At the SevenNet-0 (machine-learned potential) level, a neutral O vacancy (site 3 of 4) in Sc3GaO6 (Cmc21) (40-atom cell, from the pure elements) shows a formation enthalpy of 5.93 eV.
At the GGA-PBEsol level, a Ca(i)^{0} center in CaMgCu2P2 (P-3m1) (relative to the pure elements, supercell of 24 atoms) shows a formation enthalpy of 2.27 eV.
At the r2SCAN+rVV10 level, a neutral S vacancy (site 3 of 3) in BeLa3CrS7 (P63) (24-atom cell, from the pure elements) (remark: not the ground state) shows a formation enthalpy of 3.10 eV.
At the GGA-PBEsol level, a P(Ag)^{0} center in K4AgAuP2 (C2/m) (relative to the pure elements, supercell of 32 atoms) shows a formation enthalpy of 0.75 eV.
According to PET-OMat-S (machine-learned potential), a v(Hf)^{0} center in HfZrN2 (Pmmn) (relative to the pure elements, supercell of 32 atoms) has a formation enthalpy of 3.91 eV.
At the r²SCAN level, neutral antisite Ti on the K sublattice (site 1 of 2) in K2TiWN4 (#82) (40-atom cell, from the pure elements) shows a formation enthalpy of 3.28 eV.
At the MS0 level, a v(P)^{0} center (site 1 of 6) in InGa4AlP6 (Pmm2) (relative to the pure elements, supercell of 24 atoms) (remark: doubtful: it includes the strain energy of another functional's geometry) shows a formation enthalpy of 3.50 eV.
According to r²SCAN, a v(Cd)^{0} center (site 1 of 6) in Cd6S4SeTe (P3m1) (relative to the pure elements, supercell of 36 atoms) has a formation enthalpy of 4.11 eV.
According to PET-OMat-S (machine-learned potential), a v(Li)^{0} center in LiMgN (F-43m) (relative to the pure elements, supercell of 48 atoms) has a formation enthalpy of 1.37 eV.
At the GGA-PBEsol level, a neutral N vacancy (site 3 of 3) in Hf5TiN5 (C2/m) (33-atom cell, from the pure elements) shows a formation enthalpy of 3.82 eV.
According to PET-OMat-S (machine-learned potential), a Mg(i)^{0} center in Ca5Mg (P-62m) (36-atom simulation cell, Ca-rich chemical potentials) has a formation enthalpy of 0.76 eV.
At the r²SCAN level, a Mn(i)^{0} center in CsMnCrF6 (P312) (relative to the pure elements, supercell of 27 atoms) (remark: doubtful) shows a formation enthalpy of 1.61 eV.
According to HSE, a v(Mo)^{0} center (site 3 of 3) in TaMo3S7Te (P3m1) (relative to the pure elements, supercell of 36 atoms) (remark: doubtful: it includes the strain energy of another functional's geometry) has a formation enthalpy of 7.28 eV.
According to SOGGA, a v(Ti)^{0} center (site 5 of 5) in ZrTi7C4 (Pm) (relative to the pure elements, supercell of 36 atoms) (remark: doubtful: it includes the strain energy of another functional's geometry) has a formation enthalpy of 5.01 eV.
According to GGA-PBEsol, a Ge(Zn)^{0} center (8-fold site) in Ru4Zn2SnGe (P4/mmm) (relative to the pure elements, supercell of 32 atoms) has a formation enthalpy of -0.89 eV.
According to GGA-PBEsol, a v(P)^{0} center in Y4AsPSe2 (P2/m) (relative to the pure elements, supercell of 32 atoms) has a formation enthalpy of 4.07 eV.
At the rSCAN level, a Ti(Pb)^{0} center (site 1 of 3) in Pb3Hf2TiO9 (P3m1) (relative to the pure elements, supercell of 30 atoms) (remark: doubtful: it includes the strain energy of another functional's geometry) shows a formation enthalpy of -0.35 eV.
According to r2SCAN+D3(BJ), a Va(Nb)^{0} center (next to 4 Nb and 12 V) in ZrNb3V8 (P3m1) (relative to the pure elements, supercell of 36 atoms) has a formation enthalpy of 6.05 eV.
According to r²SCAN, a Sn(Cd)^{0} center in CdSnGe2O7 (Imma) (relative to the pure elements, supercell of 44 atoms) has a formation enthalpy of 1.49 eV.
According to HSE, a neutral Al-on-Sb antisite (next to 4 Al) in GaAl7As4Sb4 (R3) (32-atom cell, from the pure elements) (remark: doubtful: it includes the strain energy of another functional's geometry) has a formation enthalpy of 2.19 eV.
At the rev-vdW-DF2 level, a Cl(Br)^{0} center (site 1 of 2) in SbBrCl3 (P1) (relative to the pure elements, supercell of 30 atoms) (remark: doubtful: it includes the strain energy of another functional's geometry) shows a formation enthalpy of -0.21 eV.
According to GGA-PBEsol, a v(In)^{0} center (4-fold site) in BaPtPdIn2 (P4/nmm) (relative to the pure elements, supercell of 30 atoms) has a formation enthalpy of 2.00 eV.
According to r²SCAN, a v(Ni)^{0} center in ScNi2Zn (P4/mmm) (relative to the pure elements, supercell of 32 atoms) has a formation enthalpy of 1.06 eV.
According to GGA-PBEsol, a v(Br)^{0} center in a sheet of YFBr2 (relative to the pure elements, supercell of 36 atoms) has a formation enthalpy of 3.99 eV.
According to r2SCAN+rVV10, a v(Se)^{0} center (next to 2 Sb and 1 Sc) in a sheet of ScSbSe2Te (relative to the pure elements, supercell of 30 atoms) (remark: doubtful: it includes the strain energy of another functional's geometry) has a formation enthalpy of 2.38 eV.
According to r2SCAN+D3(BJ), a v(P)^{0} center in cubic InP (F-43m) (32-atom simulation cell, In-rich chemical potentials) (remark: doubtful: it includes the strain energy of another functional's geometry) has a formation enthalpy of 2.57 eV.
At the SG4 level, a neutral Te vacancy (site 2 of 2) in Pt3SeS3Te2 (P3m1) (36-atom cell, from the pure elements) (remark: doubtful: it includes the strain energy of another functional's geometry) shows a formation enthalpy of 1.65 eV.
According to HSE, a neutral Si vacancy (site 1 of 4) in SiSn (P3m1) (32-atom cell, Sn-rich) (remark: doubtful: it includes the strain energy of another functional's geometry) has a formation enthalpy of 2.25 eV.
According to MACE-MPA-0+D3(BJ) (machine-learned potential), a S(i)^{0} center in GaAlSeS (P3m1) (relative to the pure elements, supercell of 36 atoms) has a formation enthalpy of 1.22 eV.
At the PET-OMAD-S+D3(BJ) (machine-learned potential) level, a v(S)^{0} center (next to 3 Cd and 1 Hg) in CdHg2ZnS4 (R3m) (relative to the pure elements, supercell of 32 atoms) shows a formation enthalpy of 2.09 eV.
At the rVV10 level, a Pt(Se)^{0} center (site 5 of 6) in HfZrPtSe6 (P3m1) (relative to the pure elements, supercell of 36 atoms) shows a formation enthalpy of 1.45 eV.
According to DFT-LDA, a v(Sn)^{0} center (site 3 of 3) in Sn3Si4Ge7 (Imm2) (relative to the pure elements, supercell of 28 atoms) (remark: doubtful: it includes the strain energy of another functional's geometry) has a formation enthalpy of 2.67 eV.